Calculated properties

formula & system & method & remark & reaction energy (from the separated reactants to the separated products) [eV] \\
\hline
a-HfO$_2$ with an OH site density of 6.7 sites/nm² & reaction O-H* + HfCpCl3 → O-Hf(C5H5)Cl2* + HCl (HfCpCl3 = trichloro(cyclopentadienyl)hafnium) at a full inhibitor layer of acetylacetone (enol) (bound by Hacac + OH* → C5H7O2* + H2O; 3.3 per nm²), 1.19 nm² surface unit cell & ωB97M-V//r2SCAN+rVV10 & not checked against measurements; a surface atom is drawn up, over an unknown barrier; one patch of a glass that a learned potential made & 1.77 \\